Computed values

According to HSE06 hybrid DFT, IrBa$_{2}$H$_{5}$ [I4mm] (cell parameters taken from Sr$_{2}$IrH$_{5}$) has a calculated direct gap E$_{g}$,dir of 0.796 eV.
At the SevenNet-l3i5 (machine-learned potential) level, Ca$_{4}$N$_{2}$ClI [R$\bar{3}$m] ((11$\bar{2}$0) in-plane biaxial strain of -1.2%) (remark: without LO-TO splitting) shows a top zone-centre optical mode of 409 cm-1.
According to BEEF-vdW, L12 ZrPt3 [Pm-3m] has a frequency of the lowest Γ-point optical mode (negative values denote imaginary frequencies) of 107.1 cm-1.
At the r2SCAN+rVV10 level, Mo$_{3}$Te$_{2}$SSe$_{3}$ [Cm] (remark: doubtful) shows a CBM effective mass of 0.61 m_0.
At the WC level, Ga$_{2}$Ge$_{2}$O$_{7}$ [C2/m] shows a calculated energy band gap of 2.59 eV.
At the PET-OMat-S (machine-learned potential) level, chalcopyrite CaGeN$_{2}$ shows a formation energy from the elements of -0.69 eV per atom.
At the r2SCAN meta-GGA level, Sc4Ta4Sn3Ge [I4mm] shows a volume per atom of 20.8 Å3/atom.
At the GFN1-xTB (tight binding) level, ordered AlP$_{0.2}$As$_{0.8}$ [Imm2] shows a frequency of the lowest Γ-point optical mode (negative values denote imaginary frequencies) of 57.23 cm-1.
At the mBEEF level, Pd$_{3}$NaB [P6/mmm] shows a volume per atom of 14.6 Å3/atom.
At the optPBE-vdW level, Ga$_{2}$CoRh$_{3}$ [P2/m] shows a D(E) averaged from about 0.2 eV below to about 0.2 eV above E$_{F}$ of 0.943 states/eV per atom, a spin polarization near the Fermi level of -69.62 % and a max. atomic spin moment m$_{s}$ of 1.907 μB.
At the r2SCAN meta-GGA level, V$_{2}$CuAgO$_{4}$ [P$\bar{6}$m2] (remark: doubtful) shows a frequency of the lowest Γ-point optical mode (negative values denote imaginary frequencies) of -142.6 cm-1.
At the PET-OMat-S (machine-learned potential) level, MnSi$_{2}$ [I4/mcm] shows a volume per atom of 12.6 Å3/atom.